First-principles data

With HSE06 hybrid DFT, we obtain for Ca₂AgCuS₂F₂ (P4̄m2) a theoretical minimum direct band gap of 2.489 eV and a 50th-percentile optical transition energy of 7.246 eV.
Calculations on NiAgCu5 (R3m) (+1% biaxial strain in the (0001) plane) with r2SCAN meta-GGA yield a N(E) within ~0.2 eV of E_F of 0.425 states/eV per atom, an E_strain of 2.184 meV atom⁻¹ and a mean in-plane stress (negative in compression) of 2.718 GPa.